GGA-PBEsol gives orthorhombic W2CrMoO12 (Amm2) a mean Cr–neighbor distance (5 nearest neighbors) of 1.773 Å.